Calculated properties

We ran HSE06 on B substituting for Ni in Ni2SiO4 in Fd-3m (1 in 8) and found that its theoretical widest band gap in the vicinity of the Fermi level is 2.095 eV, its theoretical occupied-unoccupied gap is 1.284 eV, its total spin moment per cell is 13 μB and its max. atomic spin moment m_s is 1.746 μB.
When CrMoC in P3m1 is calculated with PET-OMat-S (machine-learned potential), the incompressibility is 246 GPa.
When AuPt₃La₄Ge₈ in Cm is calculated with r²SCAN (remark: doubtful), the density of electronic states g(E) within roughly 0.4 eV on either side of the Fermi level is 0.338 states/eV per atom.
We ran r²SCAN on In₁₂MgCa₃ in P4/mmm and found that its a-axis lattice constant is 4.714 Å and its unit cell dimension c is 18.27 Å.
We ran HSE06 on the (112̄0) Cd₂RaAs₂ surface in P3̄m1 (6.8 Å thick) and found that its electron affinity is 3.2 eV.
We ran r²SCAN on ScLu₃C₂F₄ in Cm and found that its theoretical electronic band gap is 1.4 eV.
When Co₄W₃VGe₄ in Pm is calculated with MACE-MPA-0 (machine-learned potential), the speed of sound (shear waves, polycrystal) is 2.427 km s⁻¹ and the elastic-constant Debye temperature T_D is 344.5 K.
When Cu substituting for Zn (site 5 of 5) in MgZn7SSe7 in Cm (14.3% Cu) is calculated with HSE06 (remark: doubtful), the total spin moment per cell is 0.000 μB and the max. atomic spin moment m_s is 0.000 μB.
We ran LDA on neutral interstitial H (Hᵢ) in In₅AgY₃ in P31m (27-atom simulation cell, with respect to the elemental phases) (remark: doubtful: it includes the strain energy of another functional's geometry) and found that its defect formation enthalpy ΔH_f is -0.4 eV.
We ran r²SCAN on neutral antisite Pt on the Zr sublattice (Pt_Zr) in PtZr₄Si in P4/mcc (24-atom simulation cell, with respect to the elemental phases) and found that its defect formation enthalpy ΔH_f is -0.3 eV.
We ran MACE-MPA-0 (machine-learned potential) on In substituting for Zn in Mg5ZnGa2 in P63/mmc (1 in 6) and found that its energy of substitution is 0.4 eV.
We ran PET-MAD-S 1.6 (machine-learned potential) on Cd₄MgS₃Se₂ in R3m and found that its mean atomic volume is 26 Å³ per atom.
When L12 Au₃Pt is calculated with EAM (force field), the incompressibility is 142 GPa.
We ran GGA-PBEsol on ordered Mg₀.₇₅Cd₀.₂₅S in P4̄3m and found that its mean atomic volume is 23 Å³ per atom.
We ran MS0 on a neutral H interstitial in Y2MnSnO6 in R3 (40-atom cell) (remark: doubtful) and found that its theoretical widest band gap in the vicinity of the Fermi level is 0.480 eV.
We ran r²SCAN on the (110) CuW₄Ta₅ surface in P4/mmm (6.8 Å thick) and found that its mean nearest-neighbor separation is 2.704 Å, its vertical distance between the film's topmost and bottommost nuclei is 4.539 Å and its minimum atomic pair distance r_min is 2.644 Å.
When ZnCoRhTa in I4̄m2 is calculated with LDA (remark: doubtful: it includes the strain energy of another functional's geometry), the E_f is -0.4 eV atom⁻¹.
When the (100) ordered In₀.₇₅Ga₀.₂₅P surface in I4̄2m (5.8 Å thick) is calculated with r²SCAN, the electron affinity is 4.2 eV.
We ran HSE06 on the (110) Bi₃Te₂Se₂ surface in C2/m (8.3 Å thick) (remark: doubtful: it includes the strain energy of another functional's geometry) and found that its surface formation energy is 0.2 J m⁻².
We ran GGA-PBEsol on Ga₆VTi₅ in Immm and found that its E_f is -0.5 eV atom⁻¹.
When Ta5Sb in P2/m is calculated with HSE06, the density of electronic states g(E) within roughly 0.4 eV on either side of the Fermi level is 0.495 states/eV per atom.
We ran r²SCAN on the (010) RuSr₂KO₅ surface in Immm (12.2 Å thick) (remark: not the ground state) and found that its surface formation energy is 1.0 J m⁻².
When TlKS in P2₁/m is calculated with HSE06, the theoretical lowest direct band-gap energy E_dir is 2.458 eV and the hole effective mass m_h* harmonically averaged over directions is 0.964 m_0.
We ran r²SCAN on F replacing N (F_N) in rock-salt manganese mononitride in Fm3̄m (1 in every 16 substituted) (remark: not the ground state) and found that its energy of substitution is -2.0 eV.